monoclinic Pd$_7$Al$_3$(110) (C2/m, #12) (3.9 Å film) was studied in HSE06 hybrid DFT, where its vacuum work function equals 4.66 eV. Within DFT-LDA, neutral gallium on the indium site (next to 1 In, 1 S and 2 Se) in monoclinic In$_3$GaSe$_2$S$_2$ (Pm, #6) (32-atom cell, from the pure elements) is found to have an E$_{form}$ of -0.19 eV. Within r2SCAN+SOC, tetragonal Y$_2$ScAg (P4/mmm, #123) is found to have a DOS within ~0.4 eV of E$_F$ of 1.393 states/eV per atom. rhombohedral BaVF$_6$ (R-3m, #166) was studied in DFT (PBEsol), where its formation energy per atom equals -3.32 eV/atom. Within N12, cadmium replacing manganese (site 1 of 2) in rhombohedral CoMn$_2$TiO$_6$ (R3, #146) (1 in 8) is found to have a theoretical occupied-unoccupied gap of 0.000 eV. Within HSE06 hybrid DFT, monoclinic Zr$_3$Au$_2$Zn$_4$(001) (C2/m, #12) (7.0 Å film) is found to have a theoretical electronic band gap of 0.00 eV. Fluorine replacing oxygen (site 1 of 2) in rhombohedral LaFeAl$_2$O$_6$ (R3, #146) (4.17% F) was studied in optB88-vdW (remark: not the ground state), where its total spin magnetic moment of the cell equals 19 μB and its highest spin moment of any atom equals 3.969 μB. The (010) surface of Cs3NaTe4 (Immm) (12.9 Å film) was studied in r2SCAN+D3(BJ), where its ionisation energy equals 3.17 eV. tetragonal Mg$_2$CdN$_2$(110) (I4/mmm, #139) (4.4 Å film) was studied in r2SCAN meta-GGA, where its mean nearest-neighbour distance equals 2.098 Å, its vertical distance between the film's topmost and bottommost nuclei equals 2.657 Å and its minimum atomic pair distance r$_{min}$ equals 2.074 Å. Within r2SCAN meta-GGA, monoclinic Pd$_3$Au$_4$Cu(010) (C2/m, #12) (10.0 Å film) (remark: doubtful) is found to have a DOS within ~0.2 eV of E$_F$ of 0.377 states/eV per atom. Within DFT (PBEsol), a neutral Pd-on-Fe antisite in Fe4Pt3Pd (P4/mmm) (32-atom cell, from the pure elements) is found to have an E$_{form}$ of 0.16 eV. Within r2SCAN meta-GGA, rhombohedral YScPd$_4$Sn$_2$(11-20) (R-3m, #166) (6.9 Å film) is found to have a mean nearest-neighbour distance of 2.767 Å, a vertical distance between the film's topmost and bottommost nuclei of 4.937 Å and a minimum atomic pair distance r$_{min}$ of 2.671 Å. MoRh6Ga (P4/mmm) was studied in HSE06 hybrid DFT, where its theoretical electronic band gap equals 0.00 eV. Within r2SCAN meta-GGA, rhombohedral KIBr$_2$ (R-3m, #166) is found to have a hole effective mass m$_h$* harmonically averaged over directions of 1.959 m0. Within DFT (PBEsol), a neutral vacant tantalum site in cubic ScTaFe$_4$ (F-43m, #216) (24-atom cell, from the pure elements) is found to have an E$_{form}$ of 2.97 eV. Within r2SCAN meta-GGA, a neutral P vacancy in Zr4GeP2 (P21/m) (28-atom cell) is found to have a DOS within ~0.4 eV of E$_F$ of 0.519 states/eV per atom. Within HSE06 hybrid DFT, CsCl-type LiTl is found to have a theoretical electronic band gap of 0.00 eV. Within HSE06 hybrid DFT, orthorhombic HfCoSi(010) (Pnma, #62) (9.5 Å film) is found to have a DOS within ~0.2 eV of E$_F$ of 0.351 states/eV per atom. Within PBEsol+DMFT, cubic Nb$_6$TeSe (Pm-3, #200) is found to have a largest long-lived d-shell local moment in the paramagnetic state of 0.084 μB, a max. d-shell μ$_{inst}$ of 1.730 μB and a quasiparticle mass enhancement factor m*/m$_b$ of 1.094. A neutral native strontium interstitial in tetragonal SrLaAs$_2$O$_8$ (I-4, #82) (24-atom cell, from the pure elements) was studied in r2SCAN meta-GGA, where its E$_{form}$ equals -5.15 eV. Within rev-vdW-DF2, neutral aluminum on the tungsten site in cubic Ti$_2$WAl (Fm-3m, #225) (32-atom cell) is found to have a DOS within ~0.4 eV of E$_F$ of 0.625 states/eV per atom. Within r2SCAN+SOC, zinc replacing aluminum in orthorhombic Ti$_3$Cu$_4$Al (Pmm2, #25) (1 in 4) (remark: doubtful: it includes the strain energy of another functional's geometry) is found to have a substitution energy of 0.79 eV. monoclinic Y$_4$CuIn (P2$_1$/m, #11) was studied in r2SCAN meta-GGA, where its theoretical electronic band gap equals 0.00 eV. Within HSE06 hybrid DFT, neutral niobium on the arsenic site (next to 6 Nb) in monoclinic TaNb$_7$As$_3$P$_5$ (C2, #5) (32-atom cell) is found to have a theoretical occupied-unoccupied gap of 0.034 eV.